First-principles data

We ran r2SCAN+U on trigonal potassium magnesium nickel fluoride (K3Mg2NiF9) in P-3m1 and found that its K 3p orbital occupancy per atom is 6.0, its band center ε_3p − E_VBM of occupied K states is -10.33 eV, its Ni 3d orbital occupancy per atom is 8.1, its band center ε_3d − E_VBM of occupied Ni states is -1.38 eV, its F 2p orbital occupancy per atom is 5.8 and its band center ε_2p − E_VBM of occupied F states is -2.36 eV.
We ran r2SCAN+rVV10 on Ba6AgBi2I3 in C2/m and found that its Bi 6p orbital occupancy per atom is 5.0, its barycentre of the filled part of the Bi 6p band referenced to the Fermi energy is -1.80 eV, its I 5p orbital occupancy per atom is 5.7 and its barycentre of the filled part of the I 5p band referenced to the Fermi energy is -5.20 eV.
When orthorhombic intermetallic Y2Al3Sn in Pmm2 is calculated with r²SCAN, the Y 4d orbital occupancy per atom is 2.2, the barycentre of the filled part of the Y 4d band referenced to the Fermi energy is -1.93 eV, the Al 3p orbital occupancy per atom is 2.3, the barycentre of the filled part of the Al 3p band referenced to the Fermi energy is -2.88 eV, the Sn 5s orbital occupancy per atom is 1.2 and the barycentre of the filled part of the Sn 5s band referenced to the Fermi energy is -8.57 eV.
When cubic Laves phase SrPd2 in Fd-3m is calculated with r²SCAN, the Pd 4d orbital occupancy per atom is 9.5 and the barycentre of the filled part of the Pd 4d band referenced to the Fermi energy is -2.72 eV.
When orthorhombic calcium bismuth vanadium oxide (CaBiVO5) in Pbca is calculated with r²SCAN, the Bi 6s orbital occupancy per atom is 1.7, the band center ε_6s − E_VBM of occupied Bi states is -7.59 eV, the Bi 6p orbital occupancy per atom is 1.4, the band center ε_6p − E_VBM of occupied Bi states is -3.02 eV, the V 3d orbital occupancy per atom is 2.9 and the band center ε_3d − E_VBM of occupied V states is -3.02 eV.
When KY(SO4)2 in R-3 is calculated with r²SCAN, the O 2p orbital occupancy per atom is 4.9 and the band center ε_2p − E_VBM of occupied O states is -2.61 eV.
When hexagonal calcium lanthanum nickel boride (CaLaNi8B2) in P6/mmm is calculated with r²SCAN, the B 2p orbital occupancy per atom is 2.8 and the barycentre of the filled part of the B 2p band referenced to the Fermi energy is -4.36 eV.
We ran r2SCAN+U on hexagonal manganese iron oxide (Mn3FeO8) in P6_3mc and found that its Mn 3d orbital occupancy per atom is 4.8, its band center ε_3d − E_VBM of occupied Mn states is -4.07 eV, its Fe 3d orbital occupancy per atom is 5.6, its band center ε_3d − E_VBM of occupied Fe states is -5.70 eV, its O 2p orbital occupancy per atom is 4.9 and its band center ε_2p − E_VBM of occupied O states is -3.10 eV.